CuN3 (I41/amd, no. 141), negative charge carriers (e⁻)
functional: r2SCAN + spin-orbit coupling
remark: The undoped crystal's own electrons and holes change the coefficient by 10 μV/K or more up to 10¹⁸ per cm³ at 900 K, and the second set's often at heavier doping and lower temperature too. Those values hang on the gap, and on giving electrons and holes the same relaxation time. r2SCAN usually makes a gap too narrow. HSE06 gives these bands a gap of 2.03 eV
maximum power factor per unit relaxation time (PF/τ) for Seebeck magnitudes ≥ 100 μV/K at 300 K: 13 ×10¹⁰ W/(m K² s)

LiBa4CuO10C2 (I-42m, no. 121)
functional: r²SCAN
remark: signs depend on the cell's orientation
electro-optic coefficient r41: -3.78 pm/V
electro-optic coefficient r63: -1.28 pm/V

ZnLaSbS (R-3m, no. 166)
functional: r2SCAN+rVV10
remark: may be too low, without LO-TO splitting
max. phonon frequency: 296 cm-1

TiZrPb2O6 (P4mm, no. 99)
functional: r²SCAN
rms thermal displacement of O atoms parallel to c at 298 K: 0.099 Å
rms vibrational amplitude of oxygen in a direction perpendicular to c at 298 K: 0.103 Å

HgSO4 (Pmn21, no. 31), negative charge carriers (e⁻)
functional: HSE06 + spin-orbit coupling
absolute Seebeck coefficient S(T = 600 K) at doping level N = 1e+18 cm⁻³: -465 μV K⁻¹
absolute Seebeck coefficient S(T = 600 K) at doping level N = 1e+19 cm⁻³: -271 μV K⁻¹
absolute Seebeck coefficient S(T = 600 K) at doping level N = 1e+20 cm⁻³: -105 μV K⁻¹

GaRh4La2Ge3 (P-4m2, no. 115)
functional: r²SCAN
ωp (E ∥ a): 4.3 eV
ωp (E ∥ c): 2.1 eV

ZrMn3Ba4O12 (R-3m, no. 166), absolute temperature 600 K
functional: r2SCAN+U
median mean free path (MFP) of heat-conducting phonons: 13 nm
median heat-carrier speed: 2.9 km s⁻¹
median relaxation time τ of the heat carriers: 5.2 ps

AgBaAs (P63/mmc, no. 194)
functional: HSE06 + spin-orbit coupling
Seebeck coefficient at zero doping and 600 K with 1/τ(E) ∝ DOS(E): 280 μV K⁻¹
Seebeck coefficient at zero doping and 900 K with 1/τ(E) ∝ DOS(E): 276 μV K⁻¹